First-principles data

According to binary-encounter-Bethe (BEB) theory on G0W0 levels//ωB97X-D3(BJ), gaseous WO(NMe2) (name: (dimethylamido)oxotungsten) (remark: not checked against measurements) has a k_ion (Maxwellian electrons, kBT = 2 eV) of 8.4e-16 m³/s, a k_ion (Maxwellian electrons, kBT = 3 eV) of 5.1e-15 m³/s, a k_ion (Maxwellian electrons, kBT = 5 eV) of 2.7e-14 m³/s and a k_ion (Maxwellian electrons, kBT = 10 eV) of 1.2e-13 m³/s.

According to r2SCAN, Pt migration by the vacancy mechanism in Ti3SiC2 (P63/mmc) (on Si's site, paired with a vacancy of Si) (remark: not checked against measurements) has an Eb(solute–vacancy), with Eb > 0 for attraction of 0.04 eV.

According to PBEsol ΔSCF on r²SCAN geometries, an O monovacancy next to a P atom occupying a Si lattice site in zircon-type ZrSiO4 (charge +1, atom: P with 3 O at 1.60 Å, part of the defect) (remark: such values missed their lab check, which had only other elements) has a P 2p core-level binding energy shift relative to substitutional P on the Si site in charge state +1 of -1.65 eV.

At the r²SCAN+rVV10 level, the band of the bend of CH bonded to two C and Ru (mixed with the C-C stretch of CH bonded to two C and Ru; the 3rd highest in wavenumber of 5 such; 2 modes per cell) at the reacting site before the step O-Ru(C5H5)* + HCOOH → O-Ru(O2CH)* + CpH (earlier: RuCp2 binds at O-H and loses Cp as CpH) on α-cristobalite SiO2(101) slab bearing 4.9 single silanols (≡Si-OH) per square nanometer of surface (in-plane cell area of 1.6 nm²) (remark: such values missed their lab check in r2SCAN+rVV10) shows a lowest harmonic frequency in the band of 1053 1/cm and a maximum harmonic wavenumber among the band's modes of 1057 1/cm.

According to r²SCAN with HSE06 band edges, interstitial Fe in Al8SbAs7 (F-43m) (an ordered alloy) (remark: a lower state may be missing; less sure for a partly filled d or f shell) has a (+1/0) charge transition level above the VBM of 1.24 eV and a (+1/0) charge transition level below the CBM of 0.41 eV.

According to PW6B95-D3(BJ)//ωB97X-D3(BJ), the gas-phase formation of BClI2 and HCl from BCl2I and HI by protonolysis has a ΔH_rxn at 298 K of 25.5 kJ/mol.

According to r²SCAN on r²SCAN+rVV10 geometries, the adsorbed product of the step AlMe2(OiPr) → AlMe(OiPr)* + Me* on bare β-Si3N4(0001) (coverage 0.67 per nm²) (remark: the surface is metastable, as it has a lower form; the product may have lower forms) has a change in vacuum level on adsorption (after minus before) of -0.69 eV.

At the r2SCAN level, the H interstitial in zinc-blende aluminum antimonide (charge state +1) (remark: rough, as an atom is too loosely held to be harmonic) shows a minimum principal value of the onsite force-constant tensor Φii of the hydrogen atom of 0.4 eV/Å², an intermediate principal on-site spring constant k_mid of hydrogen of 0.4 eV/Å² and a largest eigenvalue of the on-site force-constant matrix of H of 12.3 eV/Å².

According to r²SCAN molecular dynamics, one impact of a neutral 25 eV H atom on monolayer hexagonal BN (h-BN), freestanding (0° incidence (along the surface normal), flight line 0.71 Å from B and 0.73 Å from N in the top plane, slab temperature 0 K, depth = distance below the highest host atom, negative if above) (remark: one trajectory, not a mean) has a projectile depth at 0.1 fs of -2.76 angstrom, a projectile depth at 1 fs of -2.13 angstrom, a projectile depth at 2 fs of -1.50 angstrom, a projectile depth at 2.9 fs of -0.87 angstrom, a projectile depth at 3.8 fs of -0.34 angstrom and a projectile depth at 3.9 fs of -0.25 angstrom.

At the r2SCAN level, P migration along the coincidence-lattice interface of Cu(111) with Si-terminated 3C-SiC(111) (commensurate 13:9 interface supercell, rotated 13.9°, SiC strained -1.4%/-1.4%) (remark: this method missed its lab check; an idealized interface) shows a segregation energy, E_seg, with respect to the most stable bulk site in Cu (negative for attraction) of -0.94 eV.

According to PBEsol + Kubo-Greenwood, Re randomly substituted for Ir in iridium (Ir) (Fm-3m) (12.0 defects per 100 lattice sites, static lattice, directionally averaged) (remark: spin-orbit coupling, which is left out, would probably raise it) has a residual (zero-temperature) resistivity of 14.5 uOhm cm and a ratio of residual resistivity ρ0 to defect content of 1.2 μΩ cm per % of sites.

According to r2SCAN, a Ru atom occupying a Cd lattice site in cubic cadmium telluride (total spin moment of 0 μB in the +2 charge state and 1 μB in the +1 charge state) (remark: such energies were too low in their lab check) has a vertical emission energy for radiative capture of an electron by the defect in charge state +2 of 0.80 eV and a vertical optical ionization energy, hole to the valence band, initial charge state +2 of 0.38 eV.

According to r²SCAN+rVV10, the Al(001)/P4mm-BaTiO3(001)/Al(001) junction in short circuit (16 cation planes thick, ending in TiO2 below and BaO above, fcc Al strained to fit the film, started as one domain, polarized toward the top interface, polarity named as it started) (remark: not checked against measurements; the film split into two opposed domains, so its polarization and field are only means; an electrode reconstructed; carriers spilled into the film in r2SCAN+rVV10, so barriers and fields reflect a pinned band edge, not the interface; rough, as the potential in the film isn't linear) has a displacement field D in the middle of the film of -1.1 μC/cm².

At the PBEsol level, Ru diffusion along the symmetrical [1-10] tilt boundary (Σ = 3, (111) boundary plane) in face-centred cubic Cu (remark: the same calculation in r2SCAN missed its lab check) shows a sum of migration energy along [1-10] and any defect formation energy of 2.49 eV, a sum of migration energy along [11-2] and any defect formation energy of 2.49 eV, an activation energy difference relative to bulk diffusion, along the easiest direction of -0.07 eV and a lowest grain-boundary diffusion activation energy relative to bulk, including the segregation energy of -0.05 eV.

According to HSE06, an Y atom occupying a Hf lattice site next to a Ta atom occupying a Hf lattice site in o-hafnium oxide (Pca21) (charge -1, spin 1/2, about C1 symmetry, nucleus: Ta with 7 O at 1.95 to 2.29 Å, part of the defect and with the most spin) (remark: transition-metal guests' couplings missed their lab check; much of the isotropic part may be the PAW potential's error; the PAW potential made test molecules' isotropic parts too large; the electron may be partly the host's own; the orbital term is left out, and may be large; the isotropic part lacks core polarization; in a test radical the isotropic part was over 25% off the all-electron value) has an A_iso(¹⁸¹Ta) of -480 MHz.

At the PBEsol on HSE06 geometries level, a Cl atom occupying an O lattice site next to a Ca atom occupying a Ga lattice site in β-gallium oxide (charge +2, spin 1, on the Ga site with 4 O at a mean 1.84 Å and the O site with 3 Ga at a mean 1.91 Å, about C1 symmetry, nucleus: Ga with 6 O at 1.88 to 2.07 Å, 3.89 Å from the atom with the most spin) (remark: the isotropic part lacks core polarization) shows an A_iso(⁶⁹Ga) of -35.4 MHz and an anisotropic part (A∥ − a_iso)/2 of the ⁶⁹Ga hyperfine interaction of -0.31 MHz.